Calculated properties

We ran DFT-r2SCAN on the bcc Mo(110) / 4 atomic planes of bcc Ta(110) / fcc Cu(111) junction (bottom layer first, near-coincidence cell with 7, 7 and 9 surface unit cells, strain no more than 3.9%, twist angles between neighbouring crystals' close-packed directions θ1 = 0°, θ2 = 6°) (remark: an idealized interface) and found that its Bader charge per area on the lower Mo (positive = electron loss) is -2.2 e/nm², its areal Bader charge density of the Ta is 6.1 e/nm² and its electrons lost per unit area by the upper Cu (Bader analysis, negative if gained) is -3.9 e/nm².